DFT results

tetragonal LuHfN₂ (space group I4₁/amd, no. 141) was studied in r²SCAN, where its calculated electronic band gap equals 0.0 eV.